Simulation summary

Crystal & Case & Theory & Remark & Initial-state Zn 2p binding-energy shift caused by the defect (one atom 2.4 Å from the defect's centre) [eV] & Initial-state Ga 2p binding-energy shift caused by the defect (one atom 2.4 Å from the defect's centre) [eV] & Initial-state In 3d binding-energy shift caused by the defect (one atom 2.5 Å from the defect's centre) [eV] & Initial-state O 1s binding-energy shift caused by the defect (one atom 2.6 Å from the defect's centre) [eV] & Initial-state O 1s binding-energy shift caused by the defect (one atom 2.7 Å from the defect's centre) [eV] & Initial-state O 1s binding-energy shift caused by the defect (one atom 2.9 Å from the defect's centre) [eV] \\
\hline
amorphous SiO2 on amorphous InGaZnO4 & O vacancy with added Cl (charge +1; 3.3 Å into the amorphous InGaZnO4 from the interface; nearest its centre are Cl at 0.0 Å, Zn at 2.4 Å and Ga at 2.4 Å) in a stack & PBEsol on HSE06 geometries & atoms' shifts narrowly missed their lab check; one small model of the interface; includes a wider rearrangement of the stack & 0.69 & 0.62 & 0.22 & 0.61 & 0.43 & 0.45 \\